{"compound": "In0.9375Ga0.0625As/Al0.625Ga0.375As0.1875Sb0.8125 heterostructure (substrate: GaSb(110))", "method": "HSE06+SOC", "CBO (Al0.625Ga0.375As0.1875Sb0.8125 relative to In0.9375Ga0.0625As) [eV]": 1.318, "VBO (In0.9375Ga0.0625As relative to Al0.625Ga0.375As0.1875Sb0.8125) [eV]": -0.265, "computed energy gap of In0.9375Ga0.0625As [eV]": 0.214, "computed energy gap of Al0.625Ga0.375As0.1875Sb0.8125 [eV]": 1.267}
{"compound": "In0.25Al0.75P/germanium heterostructure (substrate: GaAs(110))", "method": "HSE06+SOC", "remark": "this method failed a lab check: barrier for electrons", "CBO (Ge relative to In0.25Al0.75P) [eV]": 0.041}
{"compound": "aluminum nitride/In0.0625Al0.625Ga0.3125N heterostructure (substrate: AlN(0001))", "method": "HSE06+SOC", "CBO (In0.0625Al0.625Ga0.3125N relative to AlN) [eV]": -0.904, "computed energy gap of AlN [eV]": 5.636, "computed energy gap of In0.0625Al0.625Ga0.3125N [eV]": 4.305}
{"compound": "ZnS0.875Se0.125/ZnS0.9375Te0.0625 heterostructure (substrate: ZnS0.9375Te0.0625(001))", "method": "HSE06+SOC", "CBO (ZnS0.9375Te0.0625 relative to ZnS0.875Se0.125) [eV]": -0.040, "VBO (ZnS0.875Se0.125 relative to ZnS0.9375Te0.0625) [eV]": -0.265, "computed energy gap of ZnS0.875Se0.125 [eV]": 3.168, "computed energy gap of ZnS0.9375Te0.0625 [eV]": 2.862}